Computed values

gas-phase ion-pair formation e⁻ + SiMe3(nPr) → SiMe3⁺ + nPr⁻ + e⁻ by PBE0-D3(BJ)//ωB97X-D3(BJ) (remark: not checked against measurements) -> reaction threshold energy from thermochemistry at 0 K 10.03 eV
appearance of F⁺ from gaseous InHF under electron impact (co-products: InH + 2 e⁻) by r2SCAN-D4//ωB97X-D3(BJ) (remark: not checked against measurements) -> reaction threshold energy from thermochemistry at 0 K 21.34 eV
dissociative electron capture by Zr(SiH$_3$)$_4$ in the gas phase giving Zr(SiH$_3$)$_3$ + SiH$_3$⁻ by CCSD(T)//ωB97X-D3(BJ) (remark: not checked against measurements) -> reaction threshold energy from thermochemistry at 0 K 1.00 eV
gas-phase dissociative ionization e⁻ + AlPhCl → AlPh⁺ + Cl + 2 e⁻ by B2GP-PLYP-D3(BJ)//ωB97X-D3(BJ) (remark: not checked against measurements) -> reaction threshold energy from thermochemistry at 0 K 11.09 eV
gas-phase dissociative electron attachment e⁻ + SnMe(CF3) → SnMe + CF3⁻ by CCSD(T)//ωB97X-D3(BJ) (remark: not checked against measurements) -> reaction threshold energy from thermochemistry at 0 K 0.74 eV
gas-phase dissociative ionization e⁻ + AlMe(NEt2) → Al(NEt2) + CH3⁺ + 2 e⁻ by PBE0-D3(BJ)//ωB97X-D3(BJ) (remark: not checked against measurements) -> reaction threshold energy from thermochemistry at 0 K 11.73 eV
the gas-phase dissociative ionization e⁻ + SiHMe2Cl → SiHMeCl + CH3⁺ + 2 e⁻ by PBE0-D3(BJ)//ωB97X-D3(BJ) (remark: not checked against measurements) -> reaction threshold energy from thermochemistry at 0 K 13.78 eV
gas-phase dissociative ionization e⁻ + InH(NMe2)2 → InH(NMe2)⁺ + NMe2 + 2 e⁻ by ωB97M-V//ωB97X-D3(BJ) (remark: not checked against measurements) -> reaction threshold energy from thermochemistry at 0 K 8.96 eV
gas-phase ion-pair formation e⁻ + GeMe(OMe)2 → GeMe(OMe)⁺ + OCH3⁻ + e⁻ by PBE0-D3(BJ)//ωB97X-D3(BJ) (remark: not checked against measurements) -> reaction threshold energy from thermochemistry at 0 K 8.83 eV
gas-phase dissociative ionization e⁻ + HfCl2(OMe) → HfCl(OMe) + Cl⁺ + 2 e⁻ by B2GP-PLYP-D3(BJ)//ωB97X-D3(BJ) (remark: not checked against measurements; the spin-orbit correction may lower a closed shell slightly too much) -> reaction threshold energy from thermochemistry at 0 K 17.99 eV
gas-phase ion-pair formation e⁻ + SiMe3(NHMe) → SiMe3⁻ + NHMe⁺ (rearranged) + e⁻ by CCSD(T)//ωB97X-D3(BJ) (remark: not checked against measurements) -> reaction threshold energy from thermochemistry at 0 K 9.42 eV
gas-phase dissociative ionization e⁻ + SiH(NMe2) → Si(NMe2)⁺ + H + 2 e⁻ by B2GP-PLYP-D3(BJ)//ωB97X-D3(BJ) (remark: not checked against measurements) -> reaction threshold energy from thermochemistry at 0 K 9.47 eV